Relaxed structures from a DFT study of Al(N(CH3)2)3 adsorbed on Al/Sc-terminated Al3Sc(111) precovered with 10.3 Sc per nm²

They can include metastable forms and reference structures, such as a clean host or a free molecule. Learned potentials proposed many of the starting structures, and made any amorphous part.

A slab (Al85C6H18N3Sc49), relaxed in rev-vdW-DF2 with the first 56 atoms held:
161
Lattice="15.3199 0 0 -7.66 13.2674 0 0 0 27.5" pbc="T T F"
Sc 0 0 6
Al 7.66 0 6
Al 2.736 0.948 6
Al 10.396 0.948 6
Sc 5.471 1.895 6
Al 13.131 1.895 6
Al 0.547 2.843 6
Al 8.207 2.843 6
Al 3.283 3.791 6
Sc 10.943 3.791 6
Al -1.641 4.738 6
Al 6.019 4.738 6
Sc 1.094 5.686 6
Al 8.754 5.686 6
Al -3.83 6.634 6
Al 3.83 6.634 6
Al -1.094 7.581 6
Sc 6.566 7.581 6
Al 1.641 8.529 6
Al 9.301 8.529 6
Sc -3.283 9.477 6
Al 4.377 9.477 6
Al -0.547 10.424 6
Al 7.113 10.424 6
Al -5.471 11.372 6
Sc 2.189 11.372 6
Al -2.736 12.32 6
Al 4.924 12.32 6
Al 6.019 0.316 8.364
Al 13.678 0.316 8.364
Al 1.094 1.264 8.364
Sc 8.754 1.264 8.364
Al 3.83 2.211 8.364
Al 11.49 2.211 8.364
Sc -1.094 3.159 8.364
Al 6.566 3.159 8.364
Al 1.641 4.107 8.364
Al 9.301 4.107 8.364
Sc 4.377 5.054 8.364
Al 12.037 5.054 8.364
Al -0.547 6.002 8.364
Al 7.113 6.002 8.364
Al 2.189 6.95 8.364
Sc 9.848 6.95 8.364
Al -2.736 7.897 8.364
Al 4.924 7.897 8.364
Sc 0 8.845 8.364
Al 7.66 8.845 8.364
Al -4.924 9.793 8.364
Al 2.736 9.793 8.364
Al -2.189 10.74 8.364
Sc 5.471 10.74 8.364
Al 0.547 11.688 8.364
Al 8.207 11.688 8.364
Sc -4.377 12.636 8.364
Al 3.283 12.636 8.364
Sc 12.045 0.637 10.732
Al -0.548 1.583 10.738
Sc 2.181 2.533 10.733
Al 9.844 2.524 10.742
Al 12.587 3.475 10.739
Al -0.001 4.421 10.738
Sc 7.667 4.436 10.735
Al 2.746 5.364 10.747
Al 10.398 5.382 10.748
Sc -2.188 6.31 10.732
Al 5.47 6.307 10.745
Al 0.546 7.274 10.742
Al 8.22 7.27 10.746
Sc 3.291 8.202 10.736
Al 6.01 9.17 10.746
Sc 8.741 10.109 10.735
Sc -1.093 12.005 10.737
Al 6.556 12 10.747
Al -6.011 12.95 10.742
Al 4.384 0.655 10.762
Al 7.096 1.596 10.765
Al 4.932 3.464 10.784
Al -4.369 8.225 10.784
Al -1.663 9.157 10.763
Al 1.116 10.117 10.764
Al -3.833 11.034 10.765
Al 3.817 11.058 10.784
Al 1.659 12.935 10.763
Al 7.729 0.085 13.011
Sc 6.566 7.582 13.05
Al -0.51 10.328 13.007
Al -2.839 12.339 13.009
Sc 15.314 0.006 13.063
Al 2.728 0.91 13.068
Al 10.365 0.974 13.069
Al 13.169 1.94 13.106
Al 8.233 2.821 13.076
Al 0.493 2.854 13.104
Al 3.312 3.843 13.103
Sc 10.949 3.794 13.064
Al -1.625 4.689 13.104
Al 5.979 4.761 13.111
Sc 1.092 5.678 13.063
Al 8.788 5.729 13.118
Al 3.846 6.591 13.117
Al 11.438 6.633 13.104
Al -1.054 7.599 13.07
Al 1.607 8.518 13.08
Al 9.303 8.486 13.111
Al 4.419 9.506 13.112
Al 7.066 10.432 13.118
Al -5.461 11.413 13.079
Al 4.951 12.276 13.101
Sc 5.466 1.898 13.328
Sc -3.28 9.473 13.331
Sc 2.192 11.376 13.328
Sc -1.092 12.008 15.153
Sc 12.004 0.624 15.419
Sc 8.76 1.255 15.42
Sc 2.224 2.508 15.418
Sc 7.665 4.379 15.445
Sc -2.174 6.364 15.421
Sc 3.249 8.248 15.446
Sc -0.012 8.866 15.42
Sc 8.804 10.138 15.447
Sc -4.354 12.652 15.418
Sc -1.088 3.168 15.509
Sc 4.394 5.03 15.493
Sc 9.879 6.983 15.494
Sc 5.444 10.755 15.493
Sc 15.316 0.002 16.023
Sc 10.951 3.817 16.025
Sc 1.118 5.694 16.023
Sc 6.576 7.59 15.987
Sc 5.738 1.297 16.605
Sc -2.886 10.009 16.608
Sc 1.539 11.466 16.606
Al -1.092 12.01 18.005
H 3.856 0.347 18.396
H 9.313 0.295 18.42
H -1.13 8.857 18.407
N 5.96 0.54 18.683
N -2.345 10.586 18.685
N 0.769 11.641 18.683
H 7.842 1.466 19.038
H 0.631 9.543 19.014
H -4.088 11.756 19.033
C 4.574 0.815 19.095
H 4.371 1.906 19.087
H -2.733 8.532 19.112
C -1.889 9.252 19.107
H 2.741 12.334 19.113
C 1.694 12.702 19.113
C 6.851 1.387 19.497
C 1.057 10.436 19.483
C -3.523 10.941 19.498
H 6.449 2.414 19.573
H -4.211 10.081 19.582
H 2.147 10.27 19.558
H 4.348 0.453 20.115
H -1.455 9.246 20.124
H 1.482 13.07 20.134
H 6.96 1 20.529
H 0.666 10.523 20.516
H -3.241 11.239 20.527

A slab (Al85C6H18N3Sc49), relaxed in rev-vdW-DF2 with the first 56 atoms held:
161
Lattice="15.3199 0 0 -7.66 13.2674 0 0 0 27.5" pbc="T T F"
Sc 0 0 6
Al 7.66 0 6
Al 2.736 0.948 6
Al 10.396 0.948 6
Sc 5.471 1.895 6
Al 13.131 1.895 6
Al 0.547 2.843 6
Al 8.207 2.843 6
Al 3.283 3.791 6
Sc 10.943 3.791 6
Al -1.641 4.738 6
Al 6.019 4.738 6
Sc 1.094 5.686 6
Al 8.754 5.686 6
Al -3.83 6.634 6
Al 3.83 6.634 6
Al -1.094 7.581 6
Sc 6.566 7.581 6
Al 1.641 8.529 6
Al 9.301 8.529 6
Sc -3.283 9.477 6
Al 4.377 9.477 6
Al -0.547 10.424 6
Al 7.113 10.424 6
Al -5.471 11.372 6
Sc 2.189 11.372 6
Al -2.736 12.32 6
Al 4.924 12.32 6
Al 6.019 0.316 8.364
Al 13.678 0.316 8.364
Al 1.094 1.264 8.364
Sc 8.754 1.264 8.364
Al 3.83 2.211 8.364
Al 11.49 2.211 8.364
Sc -1.094 3.159 8.364
Al 6.566 3.159 8.364
Al 1.641 4.107 8.364
Al 9.301 4.107 8.364
Sc 4.377 5.054 8.364
Al 12.037 5.054 8.364
Al -0.547 6.002 8.364
Al 7.113 6.002 8.364
Al 2.189 6.95 8.364
Sc 9.848 6.95 8.364
Al -2.736 7.897 8.364
Al 4.924 7.897 8.364
Sc 0 8.845 8.364
Al 7.66 8.845 8.364
Al -4.924 9.793 8.364
Al 2.736 9.793 8.364
Al -2.189 10.74 8.364
Sc 5.471 10.74 8.364
Al 0.547 11.688 8.364
Al 8.207 11.688 8.364
Sc -4.377 12.636 8.364
Al 3.283 12.636 8.364
Al 4.373 0.628 10.742
Sc 12.03 0.637 10.733
Al 7.115 1.58 10.739
Sc 2.196 2.541 10.735
Al 9.847 2.526 10.738
Al 4.926 3.487 10.748
Al 12.594 3.469 10.747
Al -0.002 4.411 10.745
Sc 7.661 4.415 10.733
Al 2.749 5.375 10.746
Al 10.395 5.378 10.742
Sc -2.18 6.307 10.736
Al 0.539 7.275 10.746
Sc 3.269 8.213 10.735
Al 1.085 10.105 10.747
Sc 8.755 10.11 10.736
Al 3.838 11.055 10.742
Sc -1.087 12.009 10.733
Al 1.641 12.955 10.738
Al -0.539 1.568 10.784
Al 5.479 6.33 10.784
Al 8.185 7.261 10.763
Al -4.355 8.221 10.764
Al 6.016 9.138 10.765
Al -1.655 9.163 10.784
Al -3.813 11.04 10.763
Al 6.572 12.027 10.762
Al -6.035 12.969 10.765
Sc 1.095 5.687 13.049
Al 9.339 8.433 13.007
Al 7.01 10.444 13.009
Al -5.402 11.457 13.01
Al 7.698 0.045 13.106
Al 2.762 0.926 13.076
Al 10.342 0.958 13.105
Sc 5.478 1.899 13.064
Al 13.16 1.947 13.103
Al 8.224 2.793 13.104
Al 0.507 2.866 13.112
Al 3.316 3.834 13.118
Sc 10.941 3.782 13.063
Al -1.625 4.695 13.117
Al 5.967 4.738 13.104
Al 8.796 5.704 13.071
Al 3.832 6.59 13.111
Al 11.456 6.622 13.079
Al -1.052 7.61 13.112
Al 1.595 8.537 13.118
Al 4.387 9.517 13.078
Al -0.52 10.38 13.101
Sc 2.182 11.378 13.063
Al -2.767 12.346 13.07
Al 4.917 12.281 13.069
Sc 15.315 0.003 13.329
Sc 6.569 7.578 13.332
Sc -3.279 9.481 13.328
Sc 8.758 10.112 15.153
Sc 12.073 0.612 15.418
Sc 2.193 2.483 15.445
Sc 7.675 4.469 15.421
Sc -2.221 6.353 15.447
Sc 9.841 6.973 15.419
Sc 3.333 8.242 15.447
Sc 5.495 10.752 15.419
Sc -1.128 11.996 15.419
Sc -4.376 12.629 15.42
Sc 8.761 1.272 15.509
Sc -1.078 3.135 15.493
Sc 4.408 5.088 15.494
Sc -0.027 8.86 15.493
Sc 5.48 1.922 16.024
Sc 10.968 3.798 16.022
Sc 1.105 5.695 15.987
Sc 2.185 11.373 16.022
Sc 6.968 8.107 16.61
Sc -3.928 9.578 16.607
Sc 7.919 12.666 16.608
Al 8.759 10.113 18.005
H 8.796 6.976 18.393
H 6.024 11.64 18.388
H -3.87 11.722 18.411
N 7.532 8.667 18.687
N -4.695 9.776 18.684
N 8.119 11.898 18.685
H 10.54 7.679 19.038
H 7.198 6.597 19.084
C 8.022 7.34 19.093
H 5.763 9.79 19.066
H -2.738 10.525 19.087
C -3.794 10.863 19.102
C 6.723 12.138 19.085
H -5.347 12.871 19.067
H 6.488 13.223 19.062
C -4.381 8.589 19.5
C 6.359 8.991 19.52
C -6.339 12.758 19.516
H 0.89 0.506 19.601
H 5.696 8.111 19.615
H -3.287 8.454 19.585
H 8.449 7.334 20.113
H -4.003 11.223 20.127
H 6.502 11.783 20.108
H -4.783 8.676 20.529
H 6.65 9.296 20.544
H -6.226 12.362 20.544

A slab (Al85C6H18N3Sc49), relaxed in rev-vdW-DF2 with the first 56 atoms held:
161
Lattice="15.3199 0 0 -7.66 13.2674 0 0 0 27.5" pbc="T T F"
Sc 0 0 6
Al 7.66 0 6
Al 2.736 0.948 6
Al 10.396 0.948 6
Sc 5.471 1.895 6
Al 13.131 1.895 6
Al 0.547 2.843 6
Al 8.207 2.843 6
Al 3.283 3.791 6
Sc 10.943 3.791 6
Al -1.641 4.738 6
Al 6.019 4.738 6
Sc 1.094 5.686 6
Al 8.754 5.686 6
Al -3.83 6.634 6
Al 3.83 6.634 6
Al -1.094 7.581 6
Sc 6.566 7.581 6
Al 1.641 8.529 6
Al 9.301 8.529 6
Sc -3.283 9.477 6
Al 4.377 9.477 6
Al -0.547 10.424 6
Al 7.113 10.424 6
Al -5.471 11.372 6
Sc 2.189 11.372 6
Al -2.736 12.32 6
Al 4.924 12.32 6
Al 6.019 0.316 8.364
Al 13.678 0.316 8.364
Al 1.094 1.264 8.364
Sc 8.754 1.264 8.364
Al 3.83 2.211 8.364
Al 11.49 2.211 8.364
Sc -1.094 3.159 8.364
Al 6.566 3.159 8.364
Al 1.641 4.107 8.364
Al 9.301 4.107 8.364
Sc 4.377 5.054 8.364
Al 12.037 5.054 8.364
Al -0.547 6.002 8.364
Al 7.113 6.002 8.364
Al 2.189 6.95 8.364
Sc 9.848 6.95 8.364
Al -2.736 7.897 8.364
Al 4.924 7.897 8.364
Sc 0 8.845 8.364
Al 7.66 8.845 8.364
Al -4.924 9.793 8.364
Al 2.736 9.793 8.364
Al -2.189 10.74 8.364
Sc 5.471 10.74 8.364
Al 0.547 11.688 8.364
Al 8.207 11.688 8.364
Sc -4.377 12.636 8.364
Al 3.283 12.636 8.364
Al 4.375 0.629 10.742
Sc 12.046 0.646 10.731
Al -0.542 1.593 10.747
Al 7.123 1.571 10.747
Sc 2.191 2.519 10.736
Al 9.848 2.517 10.744
Al 4.923 3.482 10.742
Al 12.596 3.481 10.745
Sc 7.668 4.41 10.732
Al 10.387 5.378 10.745
Sc -2.203 6.319 10.731
Al -4.389 8.211 10.746
Sc 3.284 8.214 10.737
Al -1.634 9.16 10.741
Sc 8.761 10.116 10.736
Al -3.832 11.06 10.743
Sc -1.103 12.008 10.736
Al 6.562 12 10.741
Al -6.015 12.952 10.743
Al 0.009 4.434 10.782
Al 2.715 5.366 10.764
Al 5.494 6.326 10.762
Al 0.545 7.243 10.762
Al 8.193 7.269 10.783
Al 6.036 9.145 10.764
Al 1.1 10.131 10.764
Al 3.813 11.073 10.762
Al 1.648 12.94 10.783
Al 3.866 6.537 13.007
Al 1.539 8.55 13.01
Al 4.447 9.561 13.01
Sc 0.005 0.003 13.063
Al 7.686 0.045 13.111
Al 2.751 0.901 13.118
Al 10.354 0.97 13.102
Sc 5.47 1.889 13.063
Al 13.171 1.944 13.107
Al 0.503 2.843 13.111
Al 8.225 2.793 13.106
Al 3.324 3.812 13.076
Sc 10.943 3.792 13.055
Al -1.638 4.694 13.101
Al 5.986 4.726 13.072
Al 8.796 5.717 13.102
Al 11.436 6.644 13.107
Al -1.085 7.621 13.071
Al 9.324 8.491 13.108
Sc -3.287 9.481 13.063
Al -0.552 10.385 13.074
Al 7.079 10.449 13.075
Al -5.435 11.414 13.12
Al -2.786 12.33 13.118
Al 4.951 12.299 13.068
Sc 1.094 5.687 13.328
Sc 6.567 7.58 13.328
Sc 2.189 11.376 13.326
Sc 3.287 8.217 15.153
Sc 12.046 0.609 15.424
Sc 2.212 2.595 15.441
Sc 7.643 4.442 15.426
Sc 4.393 5.083 15.419
Sc -2.159 6.34 15.426
Sc 0.015 8.835 15.419
Sc 8.698 10.098 15.44
Sc 5.457 10.75 15.419
Sc -1.045 11.966 15.439
Sc 8.776 1.241 15.489
Sc -1.068 3.196 15.49
Sc 9.82 6.959 15.489
Sc -4.37 12.645 15.521
Sc 0.018 0.034 16.022
Sc 5.5 1.891 16.021
Sc 10.953 3.799 15.998
Sc -3.299 9.482 16.02
Sc 1.556 6.161 16.605
Sc 5.933 7.76 16.608
Sc 2.371 10.743 16.604
Al 3.285 8.218 18.005
H 5.224 5.746 18.4
H 0.171 7.776 18.414
H 4.461 11.132 18.411
N 2.04 6.785 18.683
N 5.147 7.857 18.685
N 2.668 10.012 18.683
H 3.423 5.204 19.027
H 0.608 9.605 19.03
H 5.822 9.843 19.049
H 0.05 6.138 19.104
C 5.598 6.518 19.098
H 6.705 6.456 19.09
C 0.659 7.066 19.107
C 3.601 11.07 19.103
H 3.103 12.061 19.093
C 2.543 5.661 19.493
C 5.867 8.849 19.506
C 1.443 10.142 19.493
H 1.776 4.869 19.577
H 6.936 8.581 19.59
H 1.139 11.202 19.571
H 5.268 6.249 20.118
H 0.6 7.485 20.129
H 3.991 10.917 20.127
H 2.803 5.976 20.522
H 5.461 8.906 20.535
H 1.586 9.765 20.524

A slab (Al85C6H18N3Sc49), relaxed in rev-vdW-DF2 with the first 56 atoms held:
161
Lattice="15.3199 0 0 -7.66 13.2674 0 0 0 27.5" pbc="T T F"
Sc 0 0 6
Al 7.66 0 6
Al 2.736 0.948 6
Al 10.396 0.948 6
Sc 5.471 1.895 6
Al 13.131 1.895 6
Al 0.547 2.843 6
Al 8.207 2.843 6
Al 3.283 3.791 6
Sc 10.943 3.791 6
Al -1.641 4.738 6
Al 6.019 4.738 6
Sc 1.094 5.686 6
Al 8.754 5.686 6
Al -3.83 6.634 6
Al 3.83 6.634 6
Al -1.094 7.581 6
Sc 6.566 7.581 6
Al 1.641 8.529 6
Al 9.301 8.529 6
Sc -3.283 9.477 6
Al 4.377 9.477 6
Al -0.547 10.424 6
Al 7.113 10.424 6
Al -5.471 11.372 6
Sc 2.189 11.372 6
Al -2.736 12.32 6
Al 4.924 12.32 6
Al 6.019 0.316 8.364
Al 13.678 0.316 8.364
Al 1.094 1.264 8.364
Sc 8.754 1.264 8.364
Al 3.83 2.211 8.364
Al 11.49 2.211 8.364
Sc -1.094 3.159 8.364
Al 6.566 3.159 8.364
Al 1.641 4.107 8.364
Al 9.301 4.107 8.364
Sc 4.377 5.054 8.364
Al 12.037 5.054 8.364
Al -0.547 6.002 8.364
Al 7.113 6.002 8.364
Al 2.189 6.95 8.364
Sc 9.848 6.95 8.364
Al -2.736 7.897 8.364
Al 4.924 7.897 8.364
Sc 0 8.845 8.364
Al 7.66 8.845 8.364
Al -4.924 9.793 8.364
Al 2.736 9.793 8.364
Al -2.189 10.74 8.364
Sc 5.471 10.74 8.364
Al 0.547 11.688 8.364
Al 8.207 11.688 8.364
Sc -4.377 12.636 8.364
Al 3.283 12.636 8.364
Sc 12.024 0.636 10.742
Sc 2.185 2.541 10.713
Al 9.838 2.525 10.746
Al 12.594 3.467 10.747
Al -0.006 4.416 10.741
Sc 7.67 4.434 10.741
Al 2.749 5.373 10.743
Al 10.399 5.383 10.745
Sc -2.183 6.305 10.742
Al 5.468 6.311 10.749
Al 0.543 7.275 10.75
Al 8.217 7.265 10.742
Sc 3.284 8.214 10.749
Al 6.012 9.17 10.743
Al 1.092 10.098 10.742
Sc 8.747 10.1 10.713
Al 3.84 11.057 10.75
Sc -1.08 12.002 10.712
Al 1.639 12.961 10.742
Al 4.396 0.655 10.756
Al -0.549 1.56 10.781
Al 7.097 1.594 10.781
Al 4.941 3.462 10.781
Al -4.358 8.221 10.781
Al -1.661 9.156 10.781
Al -3.819 11.03 10.757
Al 6.57 12.025 10.78
Al -6.045 12.958 10.756
Al 2.743 0.924 12.995
Al -5.449 11.396 12.996
Al -2.76 12.329 12.996
Al 7.708 0.045 13.073
Al 10.347 0.959 13.119
Al 13.156 1.946 13.111
Al 8.236 2.803 13.107
Al 0.49 2.863 13.073
Al 3.319 3.849 13.069
Sc 10.942 3.792 13.053
Al -1.627 4.692 13.117
Al 5.977 4.766 13.105
Sc 1.098 5.684 13.061
Al 8.792 5.728 13.117
Al 3.847 6.595 13.118
Al 11.441 6.631 13.111
Al -1.048 7.609 13.107
Sc 6.567 7.586 13.062
Al 1.599 8.533 13.119
Al 9.314 8.472 13.072
Al 4.407 9.518 13.119
Al -0.517 10.37 13.065
Al 7.052 10.427 13.069
Sc 2.185 11.37 13.062
Al 4.922 12.272 13.105
Sc 5.474 1.905 13.359
Sc -3.276 9.474 13.359
Sc 7.654 13.265 13.353
Sc -4.37 12.642 15.229
Sc 12.068 0.635 15.437
Sc 2.213 2.5 15.354
Sc 7.651 4.409 15.433
Sc -2.191 6.349 15.437
Sc 8.782 10.147 15.356
Sc -1.123 12.009 15.353
Sc 8.704 1.252 15.493
Sc -1.042 3.13 15.494
Sc 4.377 5.005 15.481
Sc 9.863 7.015 15.492
Sc 3.291 8.221 15.47
Sc -0.038 8.888 15.481
Sc 5.531 10.771 15.482
Sc 10.954 3.802 15.994
Sc 1.091 5.704 16.013
Sc 6.574 7.576 16.016
Sc 2.215 11.393 16.015
Sc -6.999 13.186 16.646
Sc 5.071 1.374 16.655
Sc -3.524 10.1 16.655
Al -4.376 12.641 18.068
H -1.647 11.083 18.448
H 3.267 2.515 18.461
H 8.236 11.052 18.466
N 4.519 0.814 18.736
N -3.746 10.852 18.736
N -6.242 12.991 18.729
H 1.514 1.825 19.053
H 4.872 2.878 19.145
H -2.134 9.513 19.137
H -5.611 9.887 19.075
C -2.355 10.6 19.147
H 7.116 12.262 19.142
H -1.372 12.946 19.067
C 4.042 2.142 19.155
C 8.17 11.914 19.155
C 5.713 0.485 19.535
C 1.104 0.925 19.525
C -4.624 9.983 19.54
H 0.01 1.068 19.597
H 6.385 1.36 19.608
H -4.201 8.964 19.613
H 3.623 2.144 20.178
H -2.135 10.963 20.168
H 8.378 11.557 20.181
H 5.451 0.187 20.569
H 1.494 0.851 20.559
H -4.748 10.361 20.574

A slab (Al84Sc49), relaxed in rev-vdW-DF2 with the first 56 atoms held:
133
Lattice="15.3199 0 0 -7.66 13.2674 0 0 0 27.5" pbc="T T F"
Sc 0 0 6
Al 7.66 0 6
Al 2.736 0.948 6
Al 10.396 0.948 6
Sc 5.471 1.895 6
Al 13.131 1.895 6
Al 0.547 2.843 6
Al 8.207 2.843 6
Al 3.283 3.791 6
Sc 10.943 3.791 6
Al -1.641 4.738 6
Al 6.019 4.738 6
Sc 1.094 5.686 6
Al 8.754 5.686 6
Al -3.83 6.634 6
Al 3.83 6.634 6
Al -1.094 7.581 6
Sc 6.566 7.581 6
Al 1.641 8.529 6
Al 9.301 8.529 6
Sc -3.283 9.477 6
Al 4.377 9.477 6
Al -0.547 10.424 6
Al 7.113 10.424 6
Al -5.471 11.372 6
Sc 2.189 11.372 6
Al -2.736 12.32 6
Al 4.924 12.32 6
Al 6.019 0.316 8.364
Al 13.678 0.316 8.364
Al 1.094 1.264 8.364
Sc 8.754 1.264 8.364
Al 3.83 2.211 8.364
Al 11.49 2.211 8.364
Sc -1.094 3.159 8.364
Al 6.566 3.159 8.364
Al 1.641 4.107 8.364
Al 9.301 4.107 8.364
Sc 4.377 5.054 8.364
Al 12.037 5.054 8.364
Al -0.547 6.002 8.364
Al 7.113 6.002 8.364
Al 2.189 6.95 8.364
Sc 9.848 6.95 8.364
Al -2.736 7.897 8.364
Al 4.924 7.897 8.364
Sc 0 8.845 8.364
Al 7.66 8.845 8.364
Al -4.924 9.793 8.364
Al 2.736 9.793 8.364
Al -2.189 10.74 8.364
Sc 5.471 10.74 8.364
Al 0.547 11.688 8.364
Al 8.207 11.688 8.364
Sc -4.377 12.636 8.364
Al 3.283 12.636 8.364
Al 4.376 0.631 10.744
Sc 12.038 0.633 10.748
Al -0.547 1.582 10.745
Al 7.115 1.58 10.745
Sc 2.189 2.528 10.748
Al 9.848 2.526 10.745
Al 4.924 3.477 10.745
Al 12.587 3.475 10.745
Al -0.001 4.421 10.745
Sc 7.66 4.423 10.748
Al 2.738 5.371 10.745
Al 10.396 5.372 10.745
Sc -2.188 6.319 10.748
Al 5.471 6.317 10.745
Al 0.547 7.268 10.745
Al 8.209 7.266 10.745
Al -4.378 8.212 10.745
Sc 3.283 8.214 10.748
Al -1.639 9.161 10.745
Al 6.019 9.163 10.745
Al 1.093 10.108 10.745
Sc 8.755 10.11 10.748
Al -3.83 11.059 10.745
Al 3.832 11.057 10.745
Sc -1.094 12.005 10.748
Al 6.565 12.003 10.744
Al -6.016 12.952 10.745
Al 1.641 12.954 10.745
Sc 0 -0.001 13.074
Al 7.698 0.044 13.106
Al 2.752 0.899 13.104
Al 10.344 0.958 13.106
Sc 5.471 1.895 13.073
Al 13.169 1.939 13.106
Al 8.223 2.794 13.104
Al 0.496 2.853 13.106
Al 3.321 3.835 13.106
Sc 10.942 3.791 13.073
Al -1.625 4.69 13.105
Al 5.967 4.748 13.106
Sc 1.094 5.686 13.073
Al 8.792 5.731 13.106
Al 3.846 6.586 13.104
Al 11.439 6.644 13.106
Al -1.056 7.626 13.106
Sc 6.566 7.581 13.074
Al 1.59 8.539 13.106
Al 9.318 8.481 13.104
Sc -3.283 9.477 13.074
Al 4.415 9.521 13.106
Al -0.531 10.376 13.104
Al 7.062 10.434 13.105
Al -5.434 11.416 13.105
Sc 2.189 11.372 13.073
Al -2.787 12.33 13.106
Al 4.941 12.271 13.104
Sc 12.043 0.638 15.441
Sc 2.196 2.535 15.442
Sc 7.667 4.43 15.441
Sc -2.182 6.324 15.442
Sc 3.288 8.221 15.442
Sc 8.761 10.116 15.443
Sc -1.088 12.012 15.441
Sc 8.762 1.272 15.499
Sc -1.086 3.167 15.499
Sc 4.385 5.064 15.499
Sc 9.856 6.96 15.498
Sc 0.006 8.854 15.499
Sc 5.48 10.749 15.498
Sc -4.371 12.644 15.498
Sc 0.011 0.011 16.038
Sc 5.481 1.907 16.036
Sc 10.953 3.801 16.036
Sc 1.104 5.698 16.036
Sc 6.575 7.594 16.038
Sc -3.274 9.488 16.038
Sc 2.198 11.383 16.036
